Calculated properties

r²SCAN+U gives Bi<sub>2</sub>FeGaO<sub>6</sub> in P1, No. 1 a magnetization M of 0.00 μ_B/atom.
HSE06 gives MgZnS2 in P-4m2 a magnetization M of 0.00 μ_B/atom.